| crystal | case | functional | remark | result |
|---|---|---|---|---|
| Mg_i in amorphous Si3N4 | total charge +2, EF halfway between the band edges, sample mean over cells with the metal at each cell's lowest-energy site | DFT-r2SCAN | not checked against measurements; a learned potential made the glass; the guest binds to a flaw of the glass in some cells | E_sol vs. bulk Mg -0.32 eV; insertion energy relative to an isolated Mg atom -2.03 eV |
| amorphous InGaZnO4 of low density (5.53 g/cm³) | Zn atom (bonded to 4 O; 2.45 Å from the defect) at an O vacancy holding one H (charge +1; as H on metal; the missing O was bonded to 3 Ga and 1 Zn; nearest metals Ga at 2.1 Å, Zn at 2.2 Å, Ga at 2.4 Å, Ga at 2.5 Å and Ga at 3.1 Å) | HSE06 on r2SCAN geometries | such values missed their lab check; a learned potential made the glass; the structure isn't a minimum in HSE06 | ⁶⁷Zn quadrupole coupling C_Q (eQV_zz/h) 20.4 MHz |